a free-standing (100) film of 5 cation layers cut from non-polar orthorhombic (Pbcn) HfO2 (indexed on a 4.9 × 5.7 × 5.2 Å cell, bare) was studied in LDA on r2SCAN+rVV10 geometries (remark: not checked against measurements; it may have no barrier to the lower form; only metastable), where its surface energy (mean of both faces) equals 2.1 J m-2, its relative energy with the bulk monoclinic (P21/c) phase set to zero equals 973.1 meV per cation and its unsigned vacuum potential jump ΔV_vac between opposite faces equals 0.00 eV.

Within LDA on r2SCAN+rVV10 geometries, an isolated TiO2(001) slab of 6 cation planes built from the α-PbO2-like Pbcn phase (Miller indices referred to a 4.5 × 5.5 × 4.9 Å cell, 2×1 surface cell, 5 H2O adsorbed per 50 Å² cell on each surface) (remark: the same calculation in r2SCAN+rVV10 missed its lab check) is found to have a surface energy (mean of both faces, relative to the crystal and free H2O at 0 K) of -1.0 J m-2 and a binding energy per adsorbed H2O relative to the pristine film (negative for favorable binding) of -1.517 eV.